formula & space group & method & magnetic moment [μB/atom] \\
\hline
BaCO3 & Pmmn & r2SCAN & 0.00 \\
CsPb2F5 & I4/mcm & r2SCAN & 0.00 \\
YCu2P2 & P-3m1 & PBEsol & 0.00 \\
Zr2AlGe & Amm2 & r2SCAN & 0.00 \\